First-principles data

Within DD-PBE0 on HSE06 geometries, Cu on Y's site in cubic Y2O3 (space group Ia-3) (charge -1, spin 1/2, on the Y site with 6 O at a mean 2.28 Å, about C1 symmetry, nucleus: O with 1 Cu at 2.05 Å and 3 Y at 2.24 to 2.33 Å, 2.05 Å from the atom with the most spin) is found to have a ¹⁷O hyperfine coupling (Axx + Ayy + Azz)/3 of -19.3 MHz, an A_dip(¹⁷O) (A∥ = A_iso + 2A_dip) of -7.54 MHz, an eQV_zz/h at the ¹⁷O nucleus of -3.24 MHz and a net spin within the atom's Voronoi cell of 0.039 electrons.
Cl-substituted OH/Si(111) (one OH atop each outermost Si, 7.8 OH per nm² replaced) (1.15 nm² cell) was studied in r2SCAN+rVV10, where its avg. Bader partial charge prior to modification, surface Si binding 1 added Cl equals 0.88 e, its ⟨q_Bader⟩ after modification, surface Si coordinated by 1 added Cl equals 0.71 e, its average backbond length to Si before the modification for surface Si bound to 1 of the added Cl (intact backbonds only) equals 2.351 Å and its mean Si–Si back-bond length after modification, intact back bonds of surface Si bonded to 1 added Cl equals 2.349 Å.
the reactant complex of the gas-phase protolysis CoCl2 + (CH3)2NNH2 → Co(CH3N(CH3)NH)Cl + HCl (quartet) was studied in ωB97X-D3(BJ), where its separation of the hydrogen and chlorine atoms between which the reaction forms a bond equals 2.56 Å and its MBO(H–Cl) for the bond formed during the reaction equals 0.06.
the gas-phase dissociative electron attachment e⁻ + BCl3(thf) → BCl2(thf)⁻ (rearranged) + Cl (thf: tetrahydrofuran) was studied in CCSD(T)//ωB97X-D3(BJ) (remark: not checked against measurements), where its thermodynamic threshold energy at 0 K equals 3.63 eV.
An O atom (neighbours Ga at 1.91 Å (which has 4 O), In at 2.17 Å (6 O), In at 2.20 Å (5 O), In at 2.27 Å (6 O)) in InGaZnO4 quenched into the amorphous state at 270 K ps⁻¹ (defect-free, quenched sample 6, 1 eV broadening, energy scale calibrated to ZnO's measured peak) was studied in r2SCAN with half a core hole (remark: not checked against measurements; a learned potential made the glass), where its O K-edge XANES peak height (absolute cross section, peak 1 of 3) equals 1.55 Mb, its O K-edge XAS peak cross-section (peak 2 of 3) equals 0.91 Mb and its O K-edge XAS peak height (absolute cross section, 3rd of 3 peaks) equals 0.94 Mb.
The band of the O-H stretch of OH bonded to Si (one mode per cell) at the reacting site after the step O-SiMe3* + SiH2Cl2 → O-SiH2Cl* + SiMe3Cl (earlier: SiMe3(NMe2) binds at O-H and loses NMe2 as HNMe2) on α-cristobalite SiO2(101) with 4.9 single silanols per nm² (1.6 nm² cell) was studied in GGA-PBEsol (remark: such values missed their lab check in r2SCAN+rVV10; the product may have lower forms), where its harmonic wavenumber equals 3723 cm-1.
Within r2SCAN+rVV10, (Al, H)-codoped Hf0.5Zr0.5O2 in the antipolar Pbca structure (6.25% cation and 3.12% anion substitution, respectively) (stress-free, one quasi-random Hf15Zr15Al2O62H2 cell) is found to have an average Bader charge of Al of 2.60 e, an average Bader charge of Hf of 2.72 e, an average Bader charge of Zr of 2.67 e, an average Bader charge of H of -0.62 e and an average Bader charge of O of -1.37 e.
Within HSE, extra H atom at an interstitial site near the amorphous HfO2/amorphous In2O3 interface (3.4 Å into the amorphous HfO2 from interface 1, bonded to 1 O at charge +1, bonded to 2 Hf at charge -1, Fermi level at the VBM of amorphous In2O3, against H2 molecules) (remark: one site in one model; not converged with the cell's size; its depth differs with its charge; not checked against measurements) is found to have a defect formation energy in charge state -1 of 3.12 eV.
Within HSE, O on the N site next to a N monovacancy (O_N–V_N) in β-trisilicon tetranitride (space group P6_3/m) (on the N site with 3 Si neighbours at a mean 1.73 Å and the N site with 3 Si neighbours at a mean 1.74 Å, net spin 0 μB at charge +2 and 1 μB at charge +1, in a metastable form at charge +2) (remark: one charge is never the lowest (negative U); the pair isn't bound at some charges) is found to have an offset ΔQ of the potential energy curve minima for charge states +2 and +1 of 3.45 amu^½ Å and a ΔR_max between charge states +2 and +1 of 0.45 Å.
the aqueous conversion of [Pt(C3H2O4)(OH)(H2O)]⁻ (square planar, singlet, ligand bound by 2 carboxyl O) to [Pt(C3H3O4)(OH)2(H2O)]⁻ (square planar, singlet, ligand bound by 1 carboxyl O, protonated at carboxyl O) (balanced by liquid water; ligand, in any protonation state: malonate) was studied in r2SCAN-D4/SMD//B3LYP-D4 with no outer waters (remark: not checked against measurements), where its standard Gibbs energy difference (products − reactants) at 25 °C equals 27.7 kJ mol⁻¹.
Within r2SCAN+rVV10, the band of the O-H stretch of hydrogen-bonded OH bonded to two Hf (the lower in wavenumber of 2 such; one mode per cell) at the reacting site after the step O-H* + MoOCl4 → O-MoOCl3* + HCl on hydroxylated monoclinic HfO2(-111), with 2.3 terminal OH and 2.3 bridging OH per nm² (1.3 nm² cell) (remark: such values missed their lab check in r2SCAN+rVV10; other bonds also changed, which the equation doesn't show; the product may have lower forms; rough for a hydrogen-bonded group) is found to have a ν_anh (Morse estimate) of 3140 cm-1.
Within r²SCAN, an O atom (bonded to 1 In and 3 Zn; 3.74 Å from the defect) at an O vacancy holding one H (charge -1; as H on metal; the missing O was bonded to 1 In and 3 Zn; nearest metals Zn at 1.7 Å, Zn at 1.9 Å, In at 2.1 Å, Zn at 2.6 Å and Zn at 2.9 Å) in amorphous indium-zinc oxide (1:5 In:Zn) (remark: not checked against measurements; a learned potential made the glass; it may ionize in a larger cell; metals trap two of the electrons, and in HSE06 such forms are almost never as stable as charge +1; without the cell's charged background, about 0.2 eV higher per unit of positive charge; with the core hole its sign may differ) is found to have an initial-state O 1s core-level shift (CLS) from the mean O binding energy in the defect-free film of -0.17 eV and an O 1s binding energy shift in the initial-state approximation, relative to the same atom without the defect of -0.42 eV.